iron-doped 2H-WSe$_2$ (P63/mmc) at a doping level of 6.7×10²⁰ atoms/cm³ (4.17% W-site substitution) (bulk layered structure, periodic neutral dopants, host r2SCAN+rVV10 lattice, Wyckoff site symmetry -6m2) was studied in r²SCAN+rVV10 (remark: not checked against measurements; another form is close in energy, and other methods may prefer it), where its interatomic distance from Fe averaged over its first nearest neighbors (1NN) equals 2.545 Å, its displacement of the Fe atom from its ideal lattice site equals 0.00 Å, its magnetic moment per impurity atom equals 2 μ_B, its average first-shell distance around the replaced atom in the undoped lattice equals 2.533 Å, its mean stress-free linear lattice strain equals 0.041 % and its fractional change in the c lattice constant if the supercell were relaxed equals -0.200 %.